Formula; System; Functional; Remark; ¹⁷O isotropic hfcc [MHz]; Principal ¹⁷O hyperfine coupling constant of smallest magnitude [MHz]; Principal ¹⁷O HFCC (middle in magnitude) [MHz]; Oxygen-17 principal hyperfine parameter A of largest magnitude [MHz]
low-density amorphous InGaZnO4 (5.53 g/cm³); "O atom (neighbours Zn at 1.95 Å (which has 3 O), Zn at 2.06 Å (4 O), In at 2.14 Å (6 O), In at 2.14 Å (5 O); 2.73 Å from the defect) at an O vacancy (charge +1; the missing O was bonded to 2 In, 1 Ga and 1 Zn; nearest metals Ga at 1.7 Å, Zn at 2.0 Å, In at 2.5 Å, In at 2.9 Å and Ga at 3.2 Å)"; HSE06 on r²SCAN geometries; "not checked against measurements; a learned potential made the glass; this form is never the stable one in HSE06"; -58.2; -48.9; -49.4; -76.4
a-InGaZnO (In:Ga:Zn = 10:1:1); "O atom (neighbours In at 2.22 Å (which has 4 O), In at 2.23 Å (5 O), In at 2.28 Å (5 O), In at 2.48 Å (6 O); 2.76 Å from the defect) at an O vacancy holding one H (charge 0; as H on metal; the missing O was bonded to 4 In; nearest metals In at 1.9 Å, In at 2.3 Å, Zn at 2.6 Å, In at 2.8 Å and In at 2.9 Å)"; DFT (r2SCAN); "not checked against measurements; a learned potential made the glass; it may ionize in a larger cell; this form is never the stable one in HSE06"; -49.9; -34.6; -34.8; -80.4
In-Ga-O in the amorphous phase (In:Ga at. ratio 1:5); "O atom (neighbours Ga at 1.86 Å (which has 4 O), Ga at 1.89 Å (5 O), Ga at 1.89 Å (4 O); H at 2.23 Å; 2.23 Å from the defect) at interstitial H (charge 0; as H on metal; nearest metals Ga at 2.1 Å, Ga at 2.1 Å, Ga at 2.6 Å, Ga at 3.0 Å and Ga at 3.1 Å)"; HSE06 on r²SCAN geometries; "a learned potential made the glass; this form is never the stable one in HSE06"; -31.0; -18.0; -18.5; -56.5
a-InGaZnO (In:Ga:Zn = 1:1:2); "O atom (neighbours Ga at 1.88 Å (which has 4 O), Zn at 2.00 Å (4 O), In at 2.10 Å (4 O), Zn at 2.21 Å (5 O); 3.78 Å from the defect) at an O vacancy (charge +1; the missing O was bonded to 2 In and 2 Zn; nearest metals In at 2.0 Å, Zn at 2.0 Å, In at 2.5 Å, Zn at 2.6 Å and Zn at 3.5 Å)"; LAK on r²SCAN geometries; "not checked against measurements; a learned potential made the glass; this form is never the stable one in HSE06"; -28.8; -21.0; -21.2; -44.2